Calculations on NiCuF6 (space group No. 148) with MACE-MPA-0 (machine-learned potential) yield a G_Hill of 38.03 GPa, an aggregate Young's modulus Y (VRH) of 83.41 GPa, a C11 of 75.13 GPa, a C12 of -7.74 GPa, a C13 of 23.98 GPa and a C33 of 96.76 GPa.
Calculations on NpCuAsO (space group P4/nmm) with MACE-MPA-0 (machine-learned potential) yield a G_Hill of 45.26 GPa, an aggregate Young's modulus Y (VRH) of 117.3 GPa, a C11 of 177.4 GPa, a C12 of 49.62 GPa, a C13 of 76.60 GPa and a C33 of 112.4 GPa.